Calculated properties

cubic zinc(II) selenide, Sn$_\text{Zn}$ center, net magnetization 0 μB (q = +2), 1 μB (q = +1) by DD-r²SCAN (remark: from an extrapolated curve; such barriers missed their lab check, and real ones can be far lower) → classical electron-capture energy barrier from the crossing of the configuration-coordinate curves, initial charge +2 0.43 eV